DFT results

When NiSr2SbO6 (space group I4/m) is calculated with r2SCAN+U, the hole effective mass in the ab plane is 1.7 mₑ and the effective mass of holes in the c direction is 0.51 mₑ.
When Ga4AgPt3Y2 (space group P-4m2) is calculated with DFT (r2SCAN), the bulk modulus is 128 GPa.
We ran DFT (r2SCAN) on GaCu2Ba (space group P63/mmc) and found that its modulus of rigidity is 21.9 GPa, its Young's modulus is 58.0 GPa, its transverse contraction ratio is 0.33, its crystal density is 6.18 g/cm^3, its bulk modulus B is 54.4 GPa and its A^U is 4.5.
When P (space group Pm) is calculated with r2SCAN+rVV10, the Bader partial charge averaged over P sites is 0.00 e.
When LiNa2As2 (space group C2/m) is calculated with DFT (r2SCAN), the real part of the relative permittivity at 633 nm is 5.8 and the dielectric loss factor ε″ at 633 nm wavelength is 1.6.
When Ti3ZnN (space group Cmcm) is calculated with DFT (r2SCAN), the N_3d(EF) of Ti in states/(eV·Ti atom) is 0.95, the N_3d(EF) of Zn in states/(eV·Zn atom) is 0.031 and the N_2p(EF) of N in states/(eV·N atom) is 0.032.
When ZnNi9Cr2 (space group P4/mmm) is calculated with DFT (r2SCAN), the Zn quadrupolar coupling constant CQ (absolute value) is 0.828 MHz and the max. NQR freq. (Zn) is 0.248 MHz.
When Au2S (space group Cmcm) is calculated with DFT (r2SCAN), the Vzz at the S nucleus is 3.18 ×10²¹ V/m², the sulfur electric field gradient (EFG) asymmetry parameter is 0.88, the S quadrupolar coupling constant CQ (absolute value) is 5.33 MHz and the max. NQR freq. (S) is 2.99 MHz.
We ran DFT (r2SCAN) on Ir3RuLa2Ge4 (space group P-4m2) (remark: metallic, and in good metals electrons carry most of the heat) and found that its B/G is 3.12, its longitudinal wave speed cL is 4.51 km/s, its sound velocity vT (shear mode) is 2.14 km/s, its mean acoustic wave velocity is 2.41 km/s, its characteristic Debye temperature Θ is 270 K and its minimum phonon thermal conductivity is 0.69 W m⁻¹ K⁻¹.
We ran hybrid DFT (HSE06) on C15H17NO (space group P21) and found that its calculated energy gap is 4.8 eV.
When AlGa4Au3La2 (space group P-4m2) is calculated with DFT (r2SCAN), the imaginary part of the interband dielectric function at 3 eV is 13 and the imaginary part of the interband dielectric function at 5 eV is 7.5.
We ran DFT (r2SCAN) on In2Au15Ca2 (space group R-3m) and found that its calculated fundamental gap including spin–orbit effects is 0.00 eV.
When KHgBrF2 (space group P21/m) is calculated with r2SCAN+rVV10, the average atomic basin volume of potassium from Bader analysis is 20.2 Å3, the average atomic basin volume of mercury from Bader analysis is 21.1 Å3, the average atomic basin volume of bromine from Bader analysis is 37.5 Å3 and the average atomic basin volume of fluorine from Bader analysis is 14.9 Å3.
When Pd6GaSn (space group P4/mmm) is calculated with DFT (r2SCAN), the ρλ along the worst axis is 12.8 ×10⁻¹⁶ Ω m².
When Rb5Nb3OF18 (space group I4cm) is calculated with DFT (r2SCAN), the calculated energy gap is 4.8 eV.
When AgCaF3 (space group Pnma) is calculated with DFT (r2SCAN), the B/G is 3.43, the longitudinal wave speed cL is 4.61 km/s, the sound velocity vT (shear mode) is 2.11 km/s, the mean acoustic wave velocity is 2.38 km/s, the characteristic Debye temperature Θ is 287 K and the minimum phonon thermal conductivity is 0.81 W m⁻¹ K⁻¹.